{"compound": "Ba3Ti2O7", "space_group": "Fmm2", "system": "2.5 GPa", "method": "r2SCAN", "remark": "without LO-TO splitting", "ω_max(Γ) [cm⁻¹]": 626}
{"compound": "SrRuTeO6", "space_group": "P312", "method": "PBEsol", "lowest zone-centre optic mode frequency (negative when imaginary) [cm⁻¹]": 124.4}
{"compound": "ZnCdInPN4", "space_group": "Pc", "method": "PBEsol", "transverse acoustic velocity vT in polycrystalline form [km s⁻¹]": 3.345, "ΘD (elastic) [K]": 482.3}
{"compound": "WNi3", "space_group": "Pm-3n", "method": "PBEsol", "bulk modulus B0 [GPa]": 270}
{"compound": "Ti2V3Fe", "space_group": "R-3m", "method": "PET-OMat-S (machine-learned potential)", "c44 [GPa]": 71.71, "polycrystalline Poisson's ratio ν (Hill average)": 0.338, "longitudinal acoustic velocity (polycrystalline average) [km s⁻¹]": 6.422, "transverse acoustic velocity vT in polycrystalline form [km s⁻¹]": 3.175, "ΘD (elastic) [K]": 437.7}
{"compound": "Zr2S2SeTe", "space_group": "P3m1", "system": "+1.5% biaxial strain in the (0001) plane, other dimensions held", "method": "LDA (VWN)", "electronic DOS in a window of about ±0.2 eV centered on the Fermi energy [states/eV per atom]": 0.266}
{"compound": "PtZnAgSb", "space_group": "F-43m", "method": "HSE06", "remark": "without LO-TO splitting", "ω_max(Γ) [cm⁻¹]": 115}
{"compound": "PbHg2MgTe3S", "space_group": "P1", "method": "HSE06", "remark": "doubtful: it includes the strain energy of another functional's geometry", "excess enthalpy over a mechanical mixture of I-4 PbHg2MgTe4 and I-4 PbHg2MgS4 [meV atom⁻¹]": 9.750}